Calculated properties

Calculations on IrPt3Si4 (Pm) (-2.25% biaxial strain in the (001) plane) with DFT-PBE yield a maximum first-shell Ir–neighbour separation r_max of 2.976 angstrom and a relative change in the (001) interplanar spacing of 2.087 %.
Calculations on orthorhombic IrMoO5 (Amm2, #38) (under biaxial strain of -1.6% in the (001) plane) with DFT-r2SCAN yield a maximum first-shell Ir–neighbour separation r_max of 2.056 angstrom and a relative change in the (001) interplanar spacing of 0.713 %.